Within r2SCAN, BaLaPd₂Ga₂ (P3̄m1) is found to have a density of 6.927 g/cm³, a mean distance to the nearest neighbour of 2.838 Å, a lattice constant a of 4.460 Å, a lattice constant c of 8.747 Å and a mean distance from the La site to its 12 nearest neighbours of 3.227 Å. Within PET-OMat-S (machine-learned potential), L12 TaRh₃ (Pm3̄m) (remark: without LO-TO splitting) is found to have a highest zone-center phonon of 219 cm⁻¹. Within PBEsol, MgLa₂ (Cmcm) is found to have a calculated band gap of 0.00 eV. ordered NaMg₀.₅Zn₀.₅Sb₀.₇₅As₀.₂₅ (Fmm2) was studied in r2SCAN, where its formation energy equals -0.45 eV per atom.